First-principles data

* bare amorphous HfO₂ substrate, MoO2Cl2 adsorbed on a full inhibitor layer of aniline (bound by aniline → C6H6N* + H*; 1.7 per nm²), less one molecule per cell,, 1.19 nm² supercell: r2SCAN+rVV10 (remark: one patch of a glass that a learned potential made; the reference layer relaxed to a lower form) shortest distance from the molecule's Cl to the surface's Hf 3.06 Å, shortest distance from the molecule's Mo to the surface's O 2.06 Å, shortest distance from the molecule's O to the surface's Hf 1.96 Å, height of the precursor's Mo above the undisturbed layer's top heavy atom -1.2 Å, net Bader charge of the adsorbed molecule -0.78 e